Calculated properties

HSE06 run on TiPd (P4/mmm), (110) surface, 15.8 Å film finished: computed band gap = 0.00 eV